Task: estimate the DFT-PBEsol result for a (100)-oriented CuAl₆ surface [C2/m, #12] (slab thickness = 16.8 Å).
Answer: average nearest-neighbour interatomic distance 2.691 Å, distance between the top and bottom atomic planes of the slab 15.62 Å and closest atom–atom distance 2.610 Å

Task: estimate the DFT-PBE result for Rb substituting for Ba in cubic BaSnO3 [Pm-3m] (1 in 7) (remark: doubtful: it includes the strain energy of another functional's geometry).
Answer: substitutional energy 4.54 eV

Q: What does DFT (r2SCAN) give for a (100)-oriented t-hafnium oxide surface (slab thickness = 3.6 Å)?
A: The E_surf is 1.09 J m-2.

Q: What does PBE+D3(BJ) give for a two-dimensional (2D) nanosheet of BiSbS₃ [Cm, #8] (1-layer slab)?
A: The conduction band minimum below the vacuum level is 4.96 eV.

Task: estimate the LDA (VWN) result for the (110) surface of Zr2CO [P4/mmm] (9.2 Å film) (remark: doubtful: it includes the strain energy of another functional's geometry).
Answer: E_surf 1.67 J m-2

Q: What does PBE+D3(BJ) give for HfSnS₄ [P2/m, #10]?
A: The average spacing between neighboring layers is 5.789 Å.

Q: What does PET-OMat-S+D3(BJ) (machine-learned potential) give for a two-dimensional (2D) nanosheet of In₅GaTe₂Se₄ [Cm, #8] (1-layer slab)?
A: The enthalpy of formation is -0.34 eV per atom.

Task: estimate the DFT-PBE result for a (10-10) slab of Ti (titanium) [P6/mmm, #191] (slab thickness = 12.9 Å).
Answer: mean density of states in a window of roughly ±0.2 eV centred on EF 1.370 states/eV per atom

Q: What does DFT-PBE give for nitrogen substituting for carbon (site 3 of 3) in 6H-silicon carbide [P6₃mc, #186] (on 1 of 24 sublattice sites)?
A: The substitutional energy is -0.03 eV.

Q: What does DFT-PBE give for the (010) surface of CuGaSSe [Cc] (3.9 Å film)?
A: The conduction band minimum below the vacuum level is 3.68 eV.

Task: estimate the DFT-PBEsol result for keatite (silica).
Answer: enthalpy of formation -2.86 eV per atom
Experimentally, SiO2 (alpha quartz, P3121) has a formation enthalpy of -910.94 kJ/mol.

Q: What does DFT-PBE give for the (110) surface of Ti3MoCo2 [Fmm2] (4.3 Å film)?
A: The calculated E_gap is 0.00 eV.